{"formula": "HfPt2Se3S2Te", "sg": "Cm", "xc": "optB88-vdW", "mixing enthalpy with respect to Cm HfPt2Se5Te and Cm HfPt2S5Te [meV per atom]": -7.201}